Computed values

PET-OMAD-S (machine-learned potential) run on CaMg5Bi4 [P-3m1] finished: formation energy = -0.4 eV/atom
GAM run on BaSbO2Cl [Cmcm] finished: formation energy = -2.0 eV/atom
DFT-r2SCAN run on KRbTl2O2 [Cm] finished: formation energy = -1.1 eV/atom
DFT-r2SCAN run on La2AuO2 [I4/mmm] finished: formation energy = -2.8 eV/atom